Computed values

We ran r2SCAN on the (102) surface of palladium indium germanide (Pd4InGe) [Pmc2_1, No. 26] and found that its surface energy per unit area is 1.25 J/m^2.
When Sc2GeTe4 [C2/m, No. 12] is calculated with r²SCANh, the ΔEf is -1.03 eV/atom.
When the (131) surface of gadolinium zinc silicide (GdZnSi3) [Cmmm, No. 65] is calculated with r²SCAN+rVV10, the surface energy per unit area is 0.69 J/m^2.
We ran r2SCAN on the (10-10) surface of Cr-Ru compound CrRu3 [P6_3/mmc, No. 194] and found that its vacuum work function is 4.56 eV.
When barium palladium sulfide (BaPdS2) [Cmcm, No. 63] is calculated with HSE06+D3, the calculated direct gap Eg^dir is 1.12 eV, the crystal density is 5.26 g cm⁻³ and the decomposition energy (negative if stable) is 22 meV per atom.
We ran r²SCAN+rVV10 on the (100) surface of SnS2O6F2 [P2_1/c, No. 14] and found that its surface energy per unit area is 0.22 J/m^2.
We ran r2SCAN on the (105) surface of calcium iridium silicide (CaIr2Si2) [I4/mmm, No. 139] and found that its surface energy per unit area is 1.60 J/m^2.
When barium niobium oxide (BaNb7O9) [P4/mmm, No. 123] is calculated with isotropic Eliashberg theory in r²SCAN, the Tc from the isotropic Eliashberg equations using r2SCAN with any SOC correction applied is 0.0 K.
When La2Zr2O5S2 [I4/mmm, No. 139] is calculated with a fit to the RPA's screening (on r²SCAN's bands), the inverse screening radius is 1.33 Å⁻¹.
When Na2Al2Te3S [C2, No. 5] is calculated with r²SCAN+rVV10, the net magnetic moment μ is 0.00 μ_B/atom.
We ran r2SCAN on Mn3NiP2 [Pmc21] and found that its ΔEf is -0.61 eV/atom.
When rhenium nitride (Re2N) [P-31m, No. 162] is calculated with r2SCAN, the crystal density is 18.10 g cm⁻³, the decomposition energy (negative if stable) is 483 meV per atom, the crystal binding energy relative to isolated atoms is 6.23 eV/atom and the Fermi-level density of states is 0.48 per eV per atom.
We ran r²SCAN+U on SrMgFe(PO4)2 [P-1, No. 2] and found that its r2SCAN+U BTE phonon MFP at 50% thermal conductivity accumulation at room temperature is 5.5 nm and its 4-phonon to total scattering rate ratio τ_4ph⁻¹/τ_tot⁻¹ for heat-carrying modes (phonon BTE, r2SCAN+U, 300 K) is 19.0 %.
When KCu4MgV3O13 [P2_1/m, No. 11] is calculated with r²SCAN+U, the maximum on-site magnetic moment is 0.71 μ_B, the volume magnetization μ0M is 0.00 T and the magnetic energy difference ΔE = E_other − EFM (lowest-energy other order) is -11 meV per magnetic atom.
When the (011) surface of calcium lead oxide (Ca2PbO4) [Pbam, No. 55] is calculated with r²SCAN+rVV10, the surface energy per unit area is 1.42 J/m^2.
When cadmium beryllium telluride (CdBe4Te5) [I-4m2, No. 119] is calculated with AMSET without the carriers' screening of phonons (r²SCAN's bands fitted to HSE06's, with spin-orbit coupling), the relative contribution of polar optical phonons to electron scattering in the pure crystal at 900 K is 87 %, the AMSET n-type PF_best/PF_worst at 900 K and the optimal doping for the best axis is 2.6, the AMSET power factor at 900 K and optimal electron doping along the most favourable axis is 30.6 μW/(cm K²), the electrical conductivity σ calculated with AMSET for 10¹⁹ cm⁻³ electron doping at 900 K is 28 S/cm and the AMSET carrier mobility at an n-type doping level of 10¹⁹ cm⁻³ and T = 900 K is 17 cm²/Vs.